Computed values

T-phase (P42/nmc) HfO₂ (100) film with 5 layers of metal ions and vacuum on both sides, indexed on a 3.6 × 3.6 × 5.2 Å cell, bare / r2SCAN+rVV10 (remark: not checked against measurements) / out-of-plane distance between metal-ion layers 1 and 2, numbered from each free surface and averaged over the two: 1.352 angstrom / out-of-plane distance between metal-ion layers 2 and 3, numbered from each free surface and averaged over the two: 1.990 angstrom
M-phase (P21/c) Hf₀.₅Zr₀.₅O₂ (100) film with 6 layers of metal ions and vacuum on both sides, Hf and Zr in alternate planes, with 1 × (O added as a peroxide) on each face per 27 Å² cell / r2SCAN+rVV10 (remark: not checked against measurements) / cation interlayer distance d_1,2, counted from the higher-vacuum-level face: 2.215 angstrom / cation interlayer distance d_2,3, counted from the higher-vacuum-level face: 2.794 angstrom / cation interlayer distance d_3,4, counted from the higher-vacuum-level face: 2.246 angstrom / cation interlayer distance d_4,5, counted from the higher-vacuum-level face: 2.796 angstrom / cation interlayer distance d_5,6, counted from the higher-vacuum-level face: 2.219 angstrom
T-phase (P42/nmc) ZrO₂ (001) film with 7 layers of metal ions and vacuum on both sides, indexed on a 3.6 × 3.6 × 5.2 Å cell, bare / r2SCAN+rVV10 (remark: not checked against measurements) / out-of-plane distance between metal-ion layers 1 and 2, numbered from each free surface and averaged over the two: 2.646 angstrom / out-of-plane distance between metal-ion layers 2 and 3, numbered from each free surface and averaged over the two: 2.622 angstrom / out-of-plane distance between metal-ion layers 3 and 4, numbered from each free surface and averaged over the two: 2.614 angstrom